We ran ωB97M-V//ωB97X-D3(BJ) on the gas-phase dissociation MoMeCl5⁺ (rearranged) → MoMeCl4⁺ (rearranged) + Cl (remark: not checked against measurements) and found that its fragmentation energy at 0 K is 2.39 eV.
When GeH(CF3)⁺ → H⁺ + Ge(CF3) in the gas phase is calculated with ωB97M-V//ωB97X-D3(BJ) (remark: not checked against measurements), the fragmentation energy at 0 K is 6.94 eV.
We ran ωB97M-V//ωB97X-D3(BJ) on RuOBr⁺ → Br⁺ + RuO in the gas phase (remark: not checked against measurements; a ground state's spin is unsure) and found that its fragmentation energy at 0 K is 5.77 eV.
When the gas-phase dissociation LaI3⁻ → LaI2⁻ + I is calculated with ωB97M-V//ωB97X-D3(BJ) (remark: not checked against measurements), the fragmentation energy at 0 K is 4.13 eV.
We ran ωB97M-V//ωB97X-D3(BJ) on the gas-phase dissociation GaHMe2⁻ → GaHMe⁻ + CH3 (remark: not checked against measurements; the ion is at best metastable) and found that its fragmentation energy at 0 K is 2.10 eV.
We ran ωB97M-V//ωB97X-D3(BJ) on the gas-phase dissociation Rh(C5Me5)(CO)⁺ → Rh(CO) + C5Me5⁺ (remark: not checked against measurements) and found that its fragmentation energy at 0 K is 3.68 eV.
When the gas-phase dissociation SnMe(NH2)⁺ → SnMe⁺ + NH2 is calculated with ωB97M-V//ωB97X-D3(BJ) (remark: not checked against measurements), the fragmentation energy at 0 K is 1.95 eV.
When the gas-phase dissociation Al(acac)2⁻ → Al(acac) + acac⁻ (acac: acetylacetonato) is calculated with ωB97M-V//ωB97X-D3(BJ) (remark: not checked against measurements; a ground state's spin is unsure; spin-contaminated), the fragmentation energy at 0 K is 3.00 eV.
When the gas-phase dissociation PtCp(OH)⁺ → PtCp⁺ + OH is calculated with ωB97M-V//ωB97X-D3(BJ) (remark: not checked against measurements; a ground state's spin is unsure), the fragmentation energy at 0 K is 3.43 eV.
We ran ωB97M-V//ωB97X-D3(BJ) on the gas-phase dissociation BMe2(NHtBu)⁺ → BMe2 + NHtBu⁺ (rearranged) (remark: not checked against measurements) and found that its fragmentation energy at 0 K is 1.88 eV.
When the gas-phase dissociation RhBr4⁺ → RhBr3⁺ + Br is calculated with ωB97M-V//ωB97X-D3(BJ) (remark: not checked against measurements; a ground state's spin is unsure), the fragmentation energy at 0 K is 1.74 eV.
When S loss from PbS2⁺ to give PbS⁺ in the gas phase is calculated with ωB97M-V//ωB97X-D3(BJ) (remark: not checked against measurements), the fragmentation energy at 0 K is 1.06 eV.
When bond cleavage in gaseous BrCN⁻ yielding CBr⁻ and a neutral N atom (parent molecule: cyanogen bromide) is calculated with ωB97M-V//ωB97X-D3(BJ) (remark: not checked against measurements), the fragmentation energy at 0 K is 8.02 eV.
When O loss from SeOCl⁺ to give SeCl⁺ in the gas phase is calculated with ωB97M-V//ωB97X-D3(BJ) (remark: not checked against measurements), the fragmentation energy at 0 K is 3.61 eV.
We ran ωB97M-V//ωB97X-D3(BJ) on the gas-phase reaction WHCl4⁻ → WCl4 + H⁻ (remark: not checked against measurements) and found that its fragmentation energy at 0 K is 4.30 eV.
When the gas-phase dissociation BMe(OH2)⁺ → B(OH2) + CH3⁺ is calculated with ωB97M-V//ωB97X-D3(BJ) (remark: not checked against measurements), the fragmentation energy at 0 K is 7.23 eV.